{"compound": "Zn5S2SeTe2", "space_group": "I-4m2", "method": "GGA-PBEsol", "formation energy per atom [eV per atom]": -0.6}
{"compound": "CsPO2H2", "space_group": "Pnma", "system": "(001) surface, slab thickness = 11.9 Å", "method": "HSE", "EA [eV]": 0.5}
{"compound": "ZrHf3SSe7", "space_group": "P3m1", "system": "Sb at the Se position (Sb_Se) (site 7 of 7), 1/21 substitution", "method": "rVV10", "energy of substitution [eV]": 2.5}
{"compound": "GaAgSc", "space_group": "P-62m", "method": "GGA-PBEsol", "minimum optical phonon frequency ω_min at the Γ point (imaginary modes negative) [cm⁻¹]": 87.57}
{"compound": "ZnCd5S4Se2", "space_group": "P1", "system": "Br at the S position (Br_S) (site 1 of 4), 1/8 substitution", "method": "HSE", "calculated max. energy gap near E_F [eV]": 1.731, "calculated E_gap (HOMO-LUMO) [eV]": 0.000}
{"compound": "Cu2Pt3La", "space_group": "P6/mmm", "method": "r²SCAN", "unit-cell edge length a [Å]": 5.422, "c-axis length [Å]": 4.083}
{"compound": "Ni2Co3Fe", "space_group": "P3m1", "system": "(11-20) surface, slab thickness = 7.4 Å", "method": "HISS", "calculated energy band gap [eV]": 0.0}
{"compound": "Zr8La", "space_group": "I4/mmm", "system": "(001) surface, slab thickness = 9.0 Å", "method": "DFT-LDA", "remark": "doubtful: it includes the strain energy of another functional's geometry", "surface energy [J m⁻²]": 1.5}